Simulation summary

Crystal; Space group; System; Functional; Remark; Result
TaNb2C2; R-3m; Mo_{Nb}, sublattice concentration 1/14; HISS; -; density of states within about 0.4 eV of the Fermi level 0.309 states/eV per atom
W3GaAl3Ge2; C2; neutral Va_{Al} (next to 3 Ga, 2 Ge and 5 W), 27-atom supercell, referenced to the pure elements; vdW-DF3-opt1; doubtful: it includes the strain energy of another functional's geometry; formation energy 2.81 eV
GaAl3B4CN7; P1; intermediate defect pair; LDA; doubtful: it includes the strain energy of another functional's geometry; interaction energy of the pair (negative for attraction) -2.955 eV
Ti4Mo3; C2/m; (001) face, 10.4 Å thick; LDA; -; work function 4.13 eV